First-principles data

According to DFT (PBEsol), Sn3As2SeS5 (P1) (-1% biaxial strain parallel to (010)) has a longest distance from As to its first shell of neighbours of 2.451 Å and a strain normal to the (010) plane of 1.379 %. According to r²SCAN+SOC, SrGa6 (P4/mmm) has a density of states within about 0.2 eV of the Fermi level of 0.315 states/eV per atom. At the HSE06 hybrid DFT level, HgAlSeI (P3m1) (same cell size and shape as HgAlTeI) shows a calculated band gap of 1.43 eV. At the DFT-LDA level, AuPd2Sn (P3m1) (same cell size and shape as AuAg2Sn) shows a calculated band gap of 0.00 eV. According to AM05, Ti2Ir3Al (P4/mmm) has a volume of 14.1 Å³/atom. According to DFT (PBEsol), silver metaborate (Cc) has a lowest optical phonon at the zone centre (negative if imaginary) of 58.91 cm⁻¹, a mean electronic relative permittivity of 3.606 and a long-wavelength refractive index (mean over directions) of 1.899. At the rVV10 level, K2CaMgAs2 (P-4m2) shows a formation energy of -0.81 eV/atom. According to r2SCAN meta-GGA, MgZr2Ga (P4/mmm) has a volume of 20.0 Å³/atom. According to r2SCAN meta-GGA, WRu (Cmmm) has a volume of 14.8 Å³/atom. At the HSE06+D3(BJ) level, HfSSe (P3m1) shows a calculated smallest direct gap of 2.436 eV. According to r2SCAN meta-GGA, CuAgPb2N2O2 (Pm) has a mean distance from the Pb site to its 4 nearest neighbours of 2.156 Å. According to r2SCAN meta-GGA, AgNi5 (Pmmm) has a lowest optical phonon at the zone centre (negative if imaginary) of 93.53 cm⁻¹.